First-principles data

The F interstitial adjacent to Al at the Si position in alpha-quartz silica (charge +1, spin 1/2, about C1 symmetry, nucleus: O with 1 Si at 1.66 Å and 1 Al at 1.74 Å, with the most spin) was studied in PBEsol on HSE06 geometries (remark: a lower, rearranged state exists; HSE06, which gave the structure, may spread the hole too far; the sign means little, as η is near 1), where its CQ(¹⁷O) equals -3.47 MHz. Within DD-PBE0 on HSE06 geometries, W on In's site next to a vacancy of In in InGaZnO4 [P2/m] (Ga and Zn ordered in rows, charge +1, spin 1/2, on the In site with 6 O at a mean 2.19 Å and the In site with 6 O at a mean 2.19 Å, about C1 symmetry, nucleus: In with 6 O at 2.14 to 2.22 Å, 5.06 Å from the atom with the most spin) is found to have a ∫(ρ↑ − ρ↓) dV over the atom's Voronoi cell of 0.000 electrons. Within HISS, an N vacancy with added O near the interface of Al2O3 on GaN(0001) (interface 1 (Al₂O₃ on Ga-polar GaN(0001)), 1.5 Å into the GaN) (remark: one site in one model; the defect moves or rebonds away from this site; includes a wider rearrangement of the stack; not checked against measurements) is found to have a binding energy with respect to atomic O (positive = exothermic binding), q = +1 → +1 of 6.87 eV, an oxygen binding energy referenced to the free atom (Fermi energy at the GaN valence-band maximum, positive if favourable) of 3.05 eV and an oxygen binding energy referenced to the isolated atom (Fermi energy at the center of the GaN bandgap, positive if favorable) of 6.87 eV. An O atom (bonded to 2 In and 1 Ga; 3.16 Å from the defect) (the lower in shift of 2 such) at interstitial H (charge +1; as a hydroxyl; nearest metals In at 2.7 Å, In at 2.8 Å, In at 2.9 Å, In at 2.9 Å and In at 3.0 Å) in amorphous oxide with a metal composition of In:Ga:Zn = 2:3:1 was studied in r²SCAN (remark: not checked against measurements; a learned potential made the glass; without the cell's charged background, about 0.2 eV higher per unit of positive charge; with the core hole its sign may differ), where its initial-state ΔBE(O 1s) vs. the O mean in the defect-free film equals -0.62 eV and its O 1s binding energy shift in the initial-state approximation, relative to the same atom without the defect equals 0.06 eV. The H interstitial adjacent to Ca at the Zr position in baddeleyite (zirconia) (charge -1, C1 symmetry, atom: the defect's H, with 1 O, 1 Ca and 1 Zr as neighbours) was studied in r²SCAN, where its Einstein frequency along the stiffest axis (all other atoms fixed) equals 3116 cm-1, its Einstein wavenumber along the intermediate principal axis (all other atoms fixed) equals 1195 cm-1 and its ν̃_E (softest axis, all other atoms fixed) equals 738 cm-1. Within B3LYP-D4/C-PCM, the intermediate in the aqueous cleavage of the Si-N bond of Si(OPO(OH)2)(OH)2-NHSiH3 (a cluster model of nitride in phosphoric acid) by H3PO4 (3 further explicit waters, etchant at 1 mol/L, associative path; at this point: adduct) is found to have an interatomic distance r(Si-N) for the bond to the departing group of 1.953 Å. The H interstitial adjacent to a vacancy on the In sublattice in CuAu-I ordered In₀.₅Ga₀.₅As [P4̄m2, #115] (In and Ga in alternate (001) planes (the real alloy is mostly random), charge -2, atom: Ga with 4 As at 2.44 to 2.52 Å, 4.1 Å from the defect) was studied in r²SCAN, where its ground-state partial charge on gallium from Bader analysis equals 0.64 e and its Ga Bader charge variation ΔQ with respect to the perfect lattice equals -0.04 e. P42/nmc tetragonal HfO₂ containing 12.5% yttrium and 12.5% niobium on the metal sites (σ = 0, single SQS configuration, Hf₂₄Y₄Nb₄O₆₄) was studied in HSE06 (remark: the same calculation in r2SCAN+rVV10 missed its lab check; the tetragonal cell is distorted, and is tetragonal only on average), where its average low-frequency dielectric constant at constant strain equals 36.4, its lowest principal low-frequency permittivity at constant strain, electronic plus ionic equals 22.2, its intermediate principal value of the clamped static dielectric tensor equals 39.7 and its largest principal static εr at constant strain equals 47.1. Y2Ni12As7 [P-6] (r2SCAN structure) was studied in LAK, where its G/A (ballistic) across (0001) equals 0.402 ×10¹⁵ S/m², its G/A (ballistic) across (101̄0) equals 0.177 ×10¹⁵ S/m², its G/A (ballistic) across (112̄0) equals 0.179 ×10¹⁵ S/m² and its G/A (ballistic) across (101̄1) equals 0.379 ×10¹⁵ S/m². Within DD-RSH-CAM, B at the O position in ordered Hf₀.₅Zr₀.₅O₂ [P2₁, #4] (ordered alloy, 2a site coordinated by 2 Zr, 1 Hf and 1 O at an average distance of 2.21 Å) (remark: a charge may not be stable) is found to have a triple donor level (2+/3+) above Ev of 4.50 eV, a triple donor level (2+/3+) below Ec of 2.24 eV, a double donor level (+/2+) above Ev of 4.53 eV and a double donor level (+/2+) below Ec of 2.21 eV. Within PBE0-D3(BJ)//ωB97X-D3(BJ), the gas-phase ion-pair formation e⁻ + Mo(NtBu)2 → Mo(NtBu)⁻ + NtBu⁺ (rearranged) + e⁻ (remark: not checked against measurements; a ground state's spin is unsure) is found to have a thermochemical onset at 0 K of 9.86 eV. Within r2SCAN on r2SCAN+rVV10 geometries, a C atom (bonded to 3 H and C; one of 4 alike) of gaseous tetrakis(ethylmethylamido)zirconium (Zr(NEtMe)4) (isolated molecular species) is found to have an initial-state Bader charge of C (no core hole) of 0.09 e and a final-state Bader charge of C, including the core-hole charge of -1.10 e.